crystal; symmetry; case; method; remark; principal ⁶⁹Ga hyperfine value (smallest in size) [MHz]; principal ⁶⁹Ga hyperfine value (middle in size) [MHz]; principal ⁶⁹Ga hyperfine value (largest in size) [MHz]
wurtzite gallium nitride; P6_3mc; iridium incorporated on the gallium sublattice, charge -1, spin 3/2, about C3v symmetry, nucleus: Ga with 4 N at 1.90 to 1.97 Å, 3.15 Å from the atom with the most spin, mean of 3 alike; HSE; the isotropic part lacks core polarization; 9.69; 11.4; 12.9
corundum (alumina); -; complex of carbon incorporated on the oxygen sublattice and gallium incorporated on the aluminum sublattice, charge +1, spin 1/2, about C1 symmetry, nucleus: Ga with 5 O at 1.89 to 2.11 Å and 1 C at 2.01 Å, part of the defect, 2.01 Å from the atom with the most spin; HSE; "this charge is never the stable one; the isotropic part lacks core polarization"; 133; 135; 184
ZB gallium arsenide; -; complex of oxygen incorporated on the arsenic sublattice and silicon incorporated on the gallium sublattice, charge -1, spin 1/2, about Cs symmetry, nucleus: Ga with 4 As at 2.44 to 2.46 Å, 4.37 Å from the atom with the most spin, mean of 2 alike; HSE; "this charge is never the stable one; the isotropic part lacks core polarization"; 77.2; 78.4; 85.2
cubic gallium phosphide; -; lithium incorporated on the gallium sublattice, charge -1, spin 1/2, about C3v symmetry, nucleus: Ga with 4 P at 2.31 to 2.38 Å, 4.6 Å from the atom with the most spin, mean of 6 alike; HSE; the isotropic part lacks core polarization; -7.38; -7.69; -8.10
beta-gallium oxide; C2/m; selenium incorporated on the oxygen sublattice, charge +3, spin 1/2, on the O site with 3 Ga at a mean 1.91 Å, about C1 symmetry, nucleus: Ga with 5 O at 1.88 to 2.02 Å and 1 Se at 2.89 Å, 2.89 Å from the atom with the most spin; HSE; "this charge is never the stable one; the isotropic part lacks core polarization"; -15.1; -18.4; -18.6